[DD-r2SCAN] sapphire (alumina), Pd at the Al position, spin state with total moment 1 μB for defect charge 0 and 2 μB for defect charge -1: transition level above valence band (0/-1) = 4.22 eV, transition level below conduction band (0/-1) = 5.93 eV
[r2SCAN ΔSCF on r2SCAN+rVV10 geometries] dried amorphous SiO2, with strained, exposed Si and 1.4 free OH per nm², C atom (bonded to H, N and C) of intact adsorbed pyrrole, coverage 0.69 per nm² (remark: not checked against measurements; one small patch, and a learned potential made the glass; the surface is metastable, as it has a lower form; less sure, as electrons probably drifted into a level that the hole pulls down): core-level C 1s binding-energy shift (relative to C bonded to H, N and C in gaseous pyrrole) = 1.94 eV, final-state (screening) part of the C 1s shift (relative to C bonded to H, N and C in gaseous pyrrole) = -0.93 eV
[r2SCAN on r2SCAN+rVV10 geometries] a-HfO2 functionalized with OH at 6.7 groups/nm², C atom (bonded to 3 H and Al; 0.3 Å below the adsorbate-free surface's top heavy atom) of intact adsorbed AlMe2(OiPr), surface concentration Γ = 0.84 nm⁻² (remark: one small patch, and a learned potential made the glass): Bader charge of C (ground state) = -0.71 e, Bader charge of C (with the core hole, counting its charge) = -1.37 e, adsorbate's gain of Bader electrons with the core hole (which overstates the charge transfer) = 0.11
[RPBE on rescaled rev-vdW-DF2 geometries] single Ta dopant replacing a host atom 4.0 Å under the Rh(110) surface (remark: the same calculation in rev-vdW-DF2 missed its lab check on pure metals): substitution energy (Ta taken from solid Ta, Rh returned to solid Rh) = -2.22 eV, segregation energy (from the like site 5.2 Å deep, negative if this site is favored) = -0.11 eV
[LAK on r2SCAN geometries] InGaZnO4 in the amorphous phase, Zn atom (bonded to 4 O; 3.99 Å from the defect) at an O vacancy (charge +2; the missing O was bonded to 1 Ga and 2 Zn; nearest metals Zn at 2.0 Å, Zn at 2.0 Å, Ga at 2.6 Å, Ga at 2.9 Å and In at 3.7 Å) (remark: such values missed their lab check; a learned potential made the glass; includes a lasting rearrangement of the glass): quadrupole coupling C_Q of ⁶⁷Zn = -16.8 MHz
[rev-vdW-DF2] β-Si3N4(0001) with 6.0 NH2 and 6.0 NH per nm², band of the N-H stretch of hydrogen-bonded NH2 bonded to two Si (the lower in wavenumber of 2 such; one mode per cell) at the reacting site after the step N-H* + MoCl5 → N-MoCl4* + HCl, 1.5 nm² cell (remark: not checked against measurements; the product may have lower forms): infrared intensity (per cell, field normal to the surface) = 14 km/mol
[DFT (r2SCAN)] CuAl2 (I4/mcm), Ar trapped at a vacancy of Cu (remark: not checked against measurements; the small cell strains the interstitial, raising its energy): log10 of the vacancies per host atom needed to trap half of the Ar (100 °C) = -24.1, log10 of the vacancies per host atom needed to trap half of the Ar (400 °C) = -13.9, log10 of the vacancies per host atom needed to trap half of the Ar (800 °C) = -9.2
[PBE0-D3(BJ)//ωB97X-D3(BJ)] SiCl(OH) + O⁻ channel of DEA to gaseous SiOCl(OH) (remark: not checked against measurements): thermochemical threshold energy at 0 K = 4.04 eV
[rev-vdW-DF2] Al_6 on clean GaAs(110), most stable structure located, not reacted with the substrate (remark: the same calculation in r2SCAN+rVV10 missed its lab check; the flat form isn't level): binding energy per atom against isolated adatoms (positive if bound) = 0.65 eV, energy per atom relative to the bulk metal = 0.53 eV, binding energy per atom against free atoms (positive if bound) = 2.81 eV, energy to split into adsorbed clusters of 4 and 2 atoms = 1.07 eV, energy to split into adsorbed clusters of 3 and 3 atoms = 1.37 eV
[r2SCAN+rVV10//rev-vdW-DF2] surface reaction CH2C(O)CHCHC(CC)CC(ads) + O(ads) → CH2C(O)CHCC(CC)CC(ads) + OH(ads) on Ru(10-11) (remark: not checked against measurements): reaction energy (each species adsorbed separately) = 0.63 eV
[B2GP-PLYP-D3(BJ)//ωB97X-D3(BJ)] gas-phase ion-pair formation e⁻ + HfCp2Me → HfCpMe⁺ + Cp⁻ + e⁻ (remark: not checked against measurements): thermochemical threshold energy at 0 K = 9.04 eV
[PBEsol ΔSCF on HSE06 geometries] amorphous Al2O3 on an amorphous SiO2 substrate, Al atom (bonded to 4 O at 1.74 to 1.82 Å; 2.5 Å from the defect's centre; 0.1 Å into the amorphous Al2O3 from the interface) at interstitial H (charge +1; 1.9 Å into the amorphous SiO2 from the interface) in a stack (remark: atoms' shifts narrowly missed their lab check; one small model of the interface; the frozen core made Al's shifts 12% off in test molecules): core-level Al 2p binding-energy shift (relative to the mean line inside the amorphous Al2O3 without the defect) = 1.70 eV, initial-state part of the Al 2p shift (relative to the mean line inside the amorphous Al2O3 without the defect) = 1.48 eV, final-state (screening) part of the Al 2p shift (relative to the mean line inside the amorphous Al2O3 without the defect) = 0.22 eV
[DFT (PBEsol)] carbon (Fd-3m), diffusion of interstitial H, path: the lowest for long-range travel, charge -1: migration barrier = 2.22 eV
[r2SCAN+rVV10] one Pt atom on defect-free freestanding single-layer 1T-PtSe2, adatom at its adsorption site, supercell with 48 sheet atoms: highest filled level relative to the vacuum (on the atom's side) = -5.60 eV, lowest empty level relative to the vacuum (on the atom's side) = -4.65 eV
[PBEsol ΔSCF on r2SCAN+rVV10 geometries] bare TiN(100) surface, surface Ti atom (bonded to H and 5 N; 0.1 Å below the adsorbate-free surface's top heavy atom; one of 2 alike) beside intact adsorbed trisilylamine, surface concentration Γ = 0.86 nm⁻² (remark: its lab check passed, but had no case like this; at best metastable, as a reacted form is lower): core-level Ti 2p3/2 binding-energy shift (relative to the substrate's own line) = 0.04 eV
[r2SCAN+rVV10 on rescaled rev-vdW-DF2 geometries] subsurface interstitial O under the Si-terminated CoSi2(111) surface, the most weakly bound atom of an adsorbed layer of 10.1 O atoms/nm² (5 per cell), with the others left on the surface, most stable site 2.58 to 5.16 Å deep (remark: the same calculation in rev-vdW-DF2 missed its lab check on pure metals; the thin clean slab is slightly more stable with its upper planes slid; the layer reconstructs the surface, and other reconstructions may be lower; metastable, as a structure with a displaced host atom lies lower; reference state: metastable, as a structure with a displaced host atom lies lower): energy relative to O on the surface = 1.51 eV
[transition-state theory on ωB97M-V//r2SCAN+rVV10] amorphous TiO2 with 4.1 OH per 100 Å² of surface, reaction C4H10O3P* + H2 → BuPO3H2 + H* at a full inhibitor layer of butylphosphonic acid (bound by BuPO3H2 + OH* → PC4H10O3* + H2O; 3.4 per nm²), 10 Pa gas pressure, 1.46 nm² cell (remark: r2SCAN+rVV10 missed its lab check on layers' densities and losses; a lower path may exist; no saddle was found; one patch of a glass that a learned potential made): log10 of the reaction probability per collision (250 °C) = -26.5
[B3LYP-D4/C-PCM] the aqueous cleavage of the Si-Ge bond of SiH2(OH)-Ge(GeH3)3 (a cluster model of SiGe) by OH⁻, 3 further explicit waters, etchant at 1 mol/L, associative path (remark: this method missed its lab check; ωB97M-V's barriers for Ge and SiGe are far above those from measured etch rates): Gibbs energy rise at 25 °C (between the two points that set ωB97M-V's barrier) = 63.7 kJ/mol
[LAK on r2SCAN geometries] Mo-doped ZnO (P63mc, 6.25% of Zn sites substituted, 2.6×10²¹ cm⁻³), periodic charge-neutral doping, pristine r2SCAN lattice constants, SOC not included (remark: not checked against measurements): shift of the valence band edge on doping (aligned at the host's cores) = -0.040 eV, spectral weight kept by the valence band edge = 71 %, share of the valence band edge on Mo = 0.3 %, spin splitting of the valence band edge (minority minus majority) = 0.011 eV, shift of the conduction band edge on doping (aligned at the host's cores) = -0.014 eV, spectral weight kept by the conduction band edge = 96 %
[ωB97M-V//ωB97X-D3(BJ)] gas-phase Cl-loss channel [ZnCl(NiPr2)]⁺ → [Zn(NiPr2)]⁺ + Cl (remark: not checked against measurements; a ground state's spin is unsure): dissociation energy at 0 K = 4.14 eV
[rev-vdW-DF2] CH3CH2CH2CH3* decomposition to CH3CH2CH2CH2* + H* on the Si termination of C49-TiSi2(021) in the a < c < b cell setting (remark: not checked against measurements): reaction energy (each species adsorbed separately) = -0.50 eV
[ωB97X-D3(BJ)] gaseous Ru(dmbd)(CO)2⁻, doublet, anion of: dicarbonyl(2,3-dimethylbutadiene)ruthenium: Hirshfeld charge on the Ru atom = 0.18 e, Hirshfeld charge on the 2,3-dimethylbutadiene ligand = -0.60 e, Hirshfeld charge on each carbonyl ligand = -0.28 e, Hirshfeld spin population on the Ru atom = 0.56, Hirshfeld spin population on the 2,3-dimethylbutadiene ligand = 0.17, Hirshfeld spin population on each carbonyl ligand = 0.13
[r2SCAN + a wind-force scattering model] Al3V (I4/mmm), jump of one host V atom into a neighboring V vacancy, 3.75 Å jump with fractional vector -1, 0, 0, D022 structure (remark: this method missed its lab check; the scattering model may not suit this case; may be far off, as the crystal has few carriers; rough, as the atom's moment jumps along the path; the functionals differ widely; not relaxed in its magnetic state; its sign is often wrong in transition metals): electron-wind coefficient K, the wind's effective charge times the resistivity (negative if pushed along the electron flow) (current along the jump) = -252 μΩ cm
[HSE06 ΔSCF on r2SCAN geometries] wurtzite AlN (P63mc), B on Al's site next to a vacancy of N, charge +3, atom: N with 1 B at 1.53 Å and 3 Al at 1.97 to 1.98 Å, 1.5 Å from the defect (remark: such values missed their lab check): core-level N 1s binding-energy shift (relative to the perfect crystal) = 2.12 eV